Computed values

Hf2NbC2N (I4mm) | AM05 | DOS within ~0.2 eV of E_F 0.284 states/eV per atom
MgZn2WN4 (I-42m) | GGA-PBEsol | elastic tensor component C33 190.3 GPa | elastic tensor component C44 80.51 GPa | ν_H 0.318 | v_L (polycrystal) 5.918 km s⁻¹ | polycrystalline shear wave velocity 3.060 km s⁻¹ | Debye temperature from elastic constants 442.1 K